Calculated properties

compound & symmetry & case & theory & remark & result \\
\hline
diamond cubic Si & Fd-3m & interstitial Fe, charge +1, 3 unpaired electrons, no free-carrier scattering, 1e20 defects/cm³ & r²SCAN + T-matrix and Boltzmann transport & this method missed its lab check on dopants that give free carriers; leaves out scattering by the defect's spin or reorientation; rough, as its electronic state depends on the k-points & mean phonon-defect scattering rate from the force-constant change alone (1 THz) 0.012 ns⁻¹; mean phonon-defect scattering rate from the force-constant change alone (1.5 THz) 0.073 ns⁻¹; mean phonon-defect scattering rate from the force-constant change alone (2 THz) 0.30 ns⁻¹; mean phonon-defect scattering rate from the force-constant change alone (3 THz) 15 ns⁻¹; mean phonon-defect scattering rate from the force-constant change alone (4 THz) 70 ns⁻¹; mean phonon-defect scattering rate from the force-constant change alone (6 THz) 43 ns⁻¹ \\
aluminium nitride (AlN) & - & $\mathrm{Ni_{i}}$ center, charge state +2, 2 unpaired electrons, free-carrier scattering neglected, defect concentration 1 × 10²⁰ cm⁻³ & r²SCAN + T-matrix and Boltzmann transport & this method missed its lab check on dopants that give free carriers; the defect's scattering is probably a little low; leaves out scattering by the defect's spin or reorientation & mean phonon-defect scattering rate from the force-constant change alone (2 THz) 0.11 ns⁻¹; mean phonon-defect scattering rate from the force-constant change alone (3 THz) 0.65 ns⁻¹; mean phonon-defect scattering rate from the force-constant change alone (4 THz) 2.3 ns⁻¹; mean phonon-defect scattering rate from the force-constant change alone (6 THz) 37 ns⁻¹; mean phonon-defect scattering rate from the force-constant change alone (8 THz) 100 ns⁻¹; mean phonon-defect scattering rate from the force-constant change alone (12 THz) 140 ns⁻¹ \\